Calculated properties

When the orthorhombic Sr$_2$In$_2$O$_5$(100)/cubic GaAs(110) heterointerface is calculated with r²SCAN+rVV10 with HSE06 band edges, the hole barrier from the film into the substrate is -0.739 eV and the electron barrier from the substrate into the film is 0.254 eV.
When BaTiO$_3$/LaScO$_3$, (001) orientation, at the in-plane lattice constant of BaTiO$_3$ is calculated with a dielectric-dependent hybrid + SOC (remark: this method failed a lab check: barrier for electrons), the electron barrier from the first layer into the second layer is 2.80 eV.